| crystal | space group | system | theory | remark | result |
|---|---|---|---|---|---|
| 4H-SiC | P63mc | N on C's site next to a vacancy of Si, 4H polytype, charge 0, spin 3/2, on the hexagonal site of C and the quasi-cubic site of Si, about Cs symmetry, nucleus: C with 4 Si at 1.88 to 1.90 Å, 2.92 Å from the atom with the most spin, mean of 3 alike | r²SCAN on HSE06 geometries | a state with opposed spins is lower; not HSE06's ground state; in a test radical the isotropic part was over 25% off the all-electron value | isotropic HFCC for ¹³C 7.92 MHz; ¹³C anisotropic hyperfine parameter b (A∥ = a + 2b) 1.78 MHz |
| diamond (C) | - | Cl_C, charge -1, spin 1, about C2v symmetry, nucleus: C with 4 C at 1.53 to 1.59 Å, 3.7 Å from the atom with the most spin, mean of 2 alike | HSE06 hybrid DFT | - | isotropic HFCC for ¹³C 15.2 MHz; ¹³C anisotropic hyperfine parameter b (A∥ = a + 2b) 0.53 MHz; N↑ − N↓ in the atom's Voronoi cell 0.012 electrons; integrated s spin density inside the atomic PAW sphere 0.004 electrons; net p-electron spin within the atom's projector augmented-wave sphere 0.003 electrons |
| alpha-quartz SiO2 | - | nearest-neighbor C_Si–P_Si pair, charge 0, spin 1/2, about C1 symmetry, nucleus: C with 3 O at 1.35 to 1.37 Å, part of the defect and with the most spin | DD-PBE0 on HSE06 geometries | this charge is never the stable one | isotropic HFCC for ¹³C 505 MHz; ¹³C anisotropic hyperfine parameter b (A∥ = a + 2b) 74.3 MHz; N↑ − N↓ in the atom's Voronoi cell 0.680 electrons |